Simulation summary

With HSE06-D3(BJ)//r²SCAN+rVV10, we obtain for the reaction SiH2(g) + NH2* → NH(SiH3)* (insertion in a surface bond) at a surface In atom on otherwise hydrogen-covered InN(0001) surface (H on 3 of every 4 surface atoms, including a neighbouring In, 1.30 nm² slab cell) (remark: not checked against measurements; a structure isn't fully relaxed; the surface rearranged as it relaxed) an adsorption energy prior to reaction, negative for binding of -3.95 eV and an E(product) − E(separated reactants) of -3.08 eV.
Calculations on the reaction O-H* + SiH3Cl → O-SiH3* + HCl (first ligand exchange) on α-cristobalite SiO2(101) with 4.9 single silanols per nm² (1.63 nm² cell) with RPBE//r²SCAN+rVV10 (remark: not checked against measurements) yield an adsorption energy prior to reaction (negative values indicate binding) of 0.07 eV, a final-state energy with the by-product desorbed, referenced to the isolated reactants of 0.08 eV, a ΔE from infinitely separated reactants to infinitely separated products for the best of the sites tested of 0.09 eV, a reaction energy from isolated reactants to adsorbed products (before desorption) of 0.21 eV and a desorption energy E_des of the gaseous product of -0.13 eV.
Calculations on the ligand transfer O* + Htfac → O-H* + tfac* (tfac = trifluoroacetylacetonate), which hands tfac to a top Mg atom (originally bonded to 5 O) on bare (100) facet of MgO (periodic surface cell, 1.41 nm² in area) with rev-vdW-DF2//r²SCAN+rVV10 (remark: not checked against measurements) yield a pre-reaction adsorption energy, negative for a bound state of -0.69 eV and an energy of the product relative to the separated reactants of -1.35 eV.
With rev-vdW-DF2//r²SCAN+rVV10, we obtain for the etch step (*Ge)2(*GeH)Ge(SH) + HCl(g) → (*Ge)(*GeH)GeCl(SH) + *GeH (HCl breaking the Ge-Ge back bond) on germanium (100)-(2×1) whose dimers each hold one SH and one hydrogen, with all SH on the same side of the row (Ge site with initial Ge–S 2.26 Å and Ge–Ge 2.45/2.46/2.50 Å, 1.28 nm² cell) (remark: not checked against measurements) a pre-reaction adsorption energy, negative for a bound state of -0.28 eV, an energy of the product relative to the separated reactants of 0.38 eV and a reaction energy from the separated reactants to the product, at the best site found of 0.30 eV.